DFT results

We ran DFT-PBEsol on ordered MgSe₀.₇₅Te₀.₂₅ [Cm] and found that its mean atomic volume is 27.8 Å3/atom.
When Sc4AsN3 [Cm] is calculated with LAK (remark: doubtful: it includes the strain energy of another functional's geometry), the ΔE_f is -1.55 eV per atom.
When Cs5Cl3Br2 [Cmmm] (+2% uniaxial strain along [010]) is calculated with PBE0@PBE, the theoretical min. direct gap is 6.769 eV.
When AgSbBr₄ [P3m1] is calculated with DFT (LDA), the ΔE_f is -0.58 eV per atom.
We ran DFT-PBEsol on Ti₂SnMoS₈ [C2/m] (+3.6% shear strain between [010] and [100]) and found that its average nearest-neighbor distance is 2.412 Å, its minimum distance from S to its nearest neighbors is 2.392 Å and its longest S–neighbour distance in the first coordination sphere is 2.618 Å.
We ran DFT-PBE on CSi₃ [P3m1] (+1% uniaxial strain along [0001]) and found that its density of states within about 0.2 eV of the Fermi energy is 0.227 states/eV per atom, its Fermi velocity averaged over the Fermi surface is 5.114 10⁵ m/s, its E(ε) − E(0) is 1.348 meV/atom and its axial stress under uniaxial loading (tensile positive) is 2.681 GPa.
When PbBrI [R3m] (-1.2% biaxial strain in the (0001) plane) is calculated with optB88-vdW, the mean atomic volume is 40.0 Å3/atom.
We ran DFT (r2SCAN) on Cd2YCP [P4mm] and found that its crystal density is 5.854 g cm⁻³, its average nearest-neighbor distance is 2.384 Å and its cell parameter a is 4.182 Å.